Calculated properties

rhombohedral ScAlO<sub>3</sub> (scandium aluminate) in R3c / r2SCAN / lowest optical phonon at the zone centre (negative if imaginary) 241.8 cm⁻¹ / mean lattice thermal conductivity at 300 K 14.89 W/(m K) / lattice thermal conductivity across the c axis at 300 K 15.07 W/(m K) / lattice thermal conductivity along the c axis at 300 K 14.54 W/(m K) / mean lattice thermal conductivity at 300 K with a single isotope of each element 14.89 W/(m K)